Relaxed structures from a DFT study of the aqueous cleavage of the Si-O bond of SiH(SiH3)2-OH (a cluster model of silicon) by acid hydrolysis with H3O⁺; 3 further explicit waters

They can include metastable forms and fragments. Learned potentials proposed many of the starting structures.

The reactants' complex (17 H, 5 O and 3 Si atoms, charge +1, singlet), relaxed in B3LYP-D4 in a continuum of water:
25
pbc="F F F"
Si 0.799 -2.401 -0.238
Si -1.316 -1.389 -0.026
Si -2.309 -0.929 -2.104
O -1.16 0.084 0.777
O 1.254 1.299 -2.368
O 1.74 2.257 1.68
O 0.07 2.136 -0.239
O 0.419 0.184 2.966
H 1.686 -1.566 -1.092
H 0.67 -3.747 -0.858
H 1.439 -2.547 1.097
H -2.208 -2.282 0.766
H -2.566 -2.211 -2.81
H -1.407 -0.095 -2.941
H -3.597 -0.207 -1.927
H -0.656 0.076 1.635
H 0.584 1.066 -3.032
H 1.35 1.562 2.263
H 1.708 0.462 -2.174
H 1.724 3.076 2.199
H 0.779 2.271 0.502
H -0.492 1.359 0.093
H 0.548 1.813 -1.086
H -0.001 0.353 3.825
H 0.942 -0.624 3.093

The products' complex (17 H, 5 O and 3 Si atoms, charge +1, singlet), relaxed in B3LYP-D4 in a continuum of water:
25
pbc="F F F"
Si 1.616 1.251 2.544
Si -0.514 0.797 1.663
Si -1.05 -1.492 1.76
O -0.562 -0.474 -3.223
O 2.553 -1.457 -0.58
O 1.242 0.462 -1.687
O -2.526 0.543 -1.548
O -0.493 1.303 0.057
H 1.951 2.693 2.408
H 1.63 0.886 3.985
H 2.651 0.452 1.838
H -1.542 1.577 2.407
H -2.348 -1.753 1.081
H -1.149 -1.945 3.173
H 0.002 -2.292 1.077
H -0.596 -0.074 -4.107
H 3.1 -1.095 0.137
H -1.358 -0.137 -2.746
H 1.932 -2.059 -0.136
H 0.644 0.851 -0.964
H 1.765 -0.307 -1.257
H -3.106 -0.119 -1.136
H -3.123 1.233 -1.88
H -1.297 1.094 -0.492
H 0.579 0.062 -2.374

The products' complex (17 H, 5 O and 3 Si atoms, charge +1, singlet), relaxed in B3LYP-D4 in a continuum of water:
25
pbc="F F F"
Si 2.032 -1.207 1.065
Si -0.142 -0.742 1.838
Si -1.618 -2.52 1.414
O -1.374 0.616 -1.499
O 0.082 2.657 -1.962
O 0.837 2.747 0.707
O -0.758 0.596 1.022
O -0.344 -1.488 -2.573
H 2.636 -2.318 1.848
H 1.985 -1.607 -0.368
H 2.901 -0.006 1.187
H -0.097 -0.449 3.297
H -2.991 -2.202 1.889
H -1.132 -3.734 2.121
H -1.67 -2.801 -0.044
H -0.822 1.447 -1.772
H -0.404 3.454 -2.226
H 0.401 2.831 -1.044
H -0.955 -0.206 -1.942
H 1.772 2.54 0.875
H 0.652 3.54 1.237
H -1.214 0.532 -0.499
H -0.188 1.411 0.997
H 0.453 -1.754 -2.085
H -0.042 -1.337 -3.484

An intermediate (17 H, 5 O and 3 Si atoms, charge +1, singlet), relaxed in B3LYP-D4 in a continuum of water:
25
pbc="F F F"
Si -0.868 -1.496 0.866
Si 0.345 0.471 0.459
Si -0.182 1.81 -1.396
O -1.366 1.441 1.472
O 1.694 -1.578 -2.457
O 1.895 -0.272 -0.233
O 3.418 -1.582 1.396
O -3.769 1.523 0.306
H -0.822 -1.838 2.313
H -0.293 -2.63 0.096
H -2.289 -1.323 0.468
H 1.067 1.085 1.589
H -0.073 3.246 -1.024
H -1.58 1.542 -1.822
H 0.727 1.541 -2.541
H -1.188 2.328 1.823
H 0.94 -2.19 -2.427
H -2.273 1.478 1.051
H 1.492 -0.97 -3.186
H 1.832 -0.794 -1.105
H 2.499 -0.784 0.409
H 3.889 -0.994 2.009
H 2.905 -2.178 1.967
H -4.348 0.805 0.608
H -3.654 1.362 -0.644
